Simulation summary

We ran rev-vdW-DF2 on the reaction MoH* → Mo* + H* on Mo/N-terminated β-Mo2N(001) and found that its stretched Mo-H bond length in the TS geometry (bond breaking) is 3.22 Å, its abs(ν_imag) at the TS, rigid slab is 437 cm-1, its net charge on the adsorbate at the saddle point (Bader partitioning) is -0.41 e and its ZPE correction to Ea,fwd is -0.06 eV.